Calculated properties

amorphous Y2O3, reaction Y-O + H2 → Y-H + H-O of one molecule with one Y-O bond, at one 2.32 Å bond picked for a low transition state, with the attacked Y bonded to 6 O, and the leaving O to 3 Y at angles of 96° and 131° to the bond by r2SCAN+rVV10 (remark: this method missed its lab check on reaction energies; a learned potential made the glass; other bonds change too; the search is unsure in glasses with a metal) → ΔG$_r$ (T = 25 °C, p$_i$ = 1 bar for every gas) 0.62 eV, ΔG$_r$ (T = 400 °C, p$_i$ = 1 bar for every gas) 1.13 eV, ΔG$_r$ (T = 900 °C, p$_i$ = 1 bar for every gas) 1.82 eV